SnCl4 (space group P21/c, #14) | r2SCAN+rVV10 | effective mass m_n* for electrons 2° away from [101] 0.77 m_0 | effective mass of electrons in the [10−1] direction 0.96 m_0 | b-axis electron effective mass 1.0 m_0
HfZr2Cu3Al3 (space group Amm2, #38) | r²SCAN | compression modulus 136 GPa
SrB2Se6 (space group Cmce) | r2SCAN+rVV10 | n(B 2p) per atom summed over filled states 2.3 | n(Se 4p) per atom summed over filled states 4.3 | occupied Se 4p band centre relative to the VBM -3.09 eV
Ti10AuSn6 (space group P-31m) | r²SCAN | n(Sn 5p) per atom summed over filled states 3.2 | Sn 5p-band center vs. E_F (occupied states) -2.89 eV
Na2PdIn2O6 (space group C2/m, #12) | r2SCAN shifted to the HSE06 gap | static refractive index n(0) 2.07 | optical permittivity ε_opt 4.27 | n at 589 nm 2.15 | optical birefringence (λ → ∞) 0.236 | birefringence at a wavelength of 589 nm 0.281 | Abbe number (ν_d) 16
TaMoS4 (space group Cmm2, #35) | r2SCAN+rVV10 | modulus of the Mo atomic spin moment with SO coupling 0.24 μ_B
SnBi2Se (space group P21/m, #11) | r2SCAN+rVV10 | atomic volume 31 Å³/atom
Cu3(TeO3)2Br2 (space group C2/m, #12) | r2SCAN+rVV10 shifted to the HSE06 gap | refractive index n at 50° from [100] (λ = 589 nm) 1.92 | 589 nm refractive index for polarization 32° off the c-axis 2.27 | refractive index along the b axis at 589 nm 2.35
C6H11AlCl2O (space group P-1) | HSE | theoretical VBM–CBM gap 7.3 eV
SrZnO2 (space group I-42d, #122) | r²SCAN | CBM effective mass 0.36 m_0
pyrochlore Mn2In2O7 | r2SCAN+U | principal EFG component V_zz at the Mn site 2.62 ×10²¹ V/m² | η_Q(Mn) 0.00 | magnitude of C_Q(Mn) 20.9 MHz | highest pure quadrupole resonance frequency of manganese 6.27 MHz | principal EFG component V_zz at the In site -11.5 ×10²¹ V/m² | η_Q(In) 0.00
NbReSi (space group P-62m, #189) | r²SCAN | ω_p 2.80 eV | rms band velocity at the Fermi level 2.52 ×10⁵ m/s | ρ_0λ product 18.5 ×10⁻¹⁶ Ω m² | lowest plasma frequency ω_p 2.13 eV | ω_p,max 3.79 eV | ρ × λ (best axis) 11.3 ×10⁻¹⁶ Ω m²